Simulation summary

Q: What does DFT-r2SCAN give for Mn on Cu's site at the coherent twin boundary on (111) in cubic Cu (Fm-3m, No. 225)?
A: The magnetic moment of Mn (on the site nearest the fault plane) is 3.88 μB and the magnetic moment of Mn (far from the fault) is 3.86 μB.

Task: estimate the DFT-r2SCAN result for Mn migration by the interstitial mechanism in Ti (P63/mmc).
Answer: magnetic moment of Mn (in the lowest state) 0.0 μB, relaxation volume (in the lowest state) 13.1 Å³ and shortest Mn-Ti distance (in the lowest state) 2.05 Å

Task: estimate the DFT-r2SCAN result for the Mn-N pair (Mn on Al's site and interstitial N) in cubic Al (Fm-3m, No. 225) (supercell of 108 sites, pair distance 3.43 Å, 2 shared host neighbours, N with 4 neighbouring Al).
Answer: magnetic moment of Mn 3.31 μB and magnetic moment of N 0.00 μB

Task: estimate the DFT-r2SCAN result for the Mn-Mn pair (Mn on Co's site) in cubic Co (Fm-3m, No. 225) (108-site supercell, 2.60 Å apart, on lattice sites 2.48 Å apart, sharing 4 host neighbours, parallel moments).
Answer: magnetic moment of Mn 3.45 μB

Task: estimate the PBEsol on r²SCAN geometries result for vacancy-mediated Mn diffusion in tetragonal Ti2N (P4_2/mnm, No. 136) (substitutional on the Ti site, paired with V_Ti).
Answer: magnetic moment of Mn (in the lowest state) 1.60 μB

Q: What does DFT-r2SCAN give for Mn on Ru's site at the top of the slip by [001] on (110) in cubic RuAl (Pm-3m, No. 221) (remark: this method probably overstates the magnetism)?
A: The magnetic moment of Mn (on the site nearest the fault plane) is 3.68 μB and the magnetic moment of Mn (far from the fault) is 3.43 μB.

Q: What does PBEsol on r²SCAN geometries give for Mn on Ta's site in TaSi2 (P6222)?
A: The magnetic moment of Mn is 0.4 μB.